DFT results

formula	space group	system	theory	remark	result
Au1 Ca2 Cu1	#225	-	GGA-PBEsol	without LO-TO splitting	highest Γ-point phonon frequency 212 1/cm
ZnAsS	Pmn21	-	HSE03+SOC	-	average DOS within approximately ±0.2 eV of the Fermi level 0.282 states/eV per atom
Cd1 Cu4 O6 Zn1	#25	-	SevenNet-l3i5 (machine-learned potential)	-	atomic volume 11.7 Å³/atom
Ti3Cu4	I4/mmm	+0.5% uniaxial strain along [001]	MACE-MPA-0 (machine-learned potential)	without LO-TO splitting	highest Γ-point phonon frequency 284 1/cm
layered LiMoO2	R-3m	-	LAK	-	average DOS within approximately ±0.4 eV of the Fermi level 0.241 states/eV per atom
C2 Ta2 Ti1	#71	-	GGA-PBEsol	without LO-TO splitting	highest Γ-point phonon frequency 672 1/cm
Al4PAs3	Pmm2	-	GFN1-xTB (tight binding)	-	elastic Debye temperature θ_D 353.0 K
Cs1 La2 O4 Rb1	#187	(0001) plane strained biaxially by -1.5%	TM	-	atomic volume 19.8 Å³/atom